Within PET-OMat-S (machine-learned potential), cubic BeZn3S4 (space group #215) is found to have a formation energy of -0.86 eV per atom.
Within DFT (r2SCAN), Ba2HfTiRh2P4 (space group C222) is found to have a formation energy of -1.22 eV per atom.
Within DFT (r2SCAN), K3AgBr3I (space group Cm) is found to have a formation energy of -1.60 eV per atom.
Within WC, monoclinic ordered Hg0.25Zn0.75Se0.25Te0.5S0.25 (space group #6) (remark: doubtful: it includes the strain energy of another functional's geometry) is found to have a formation energy of -0.43 eV per atom.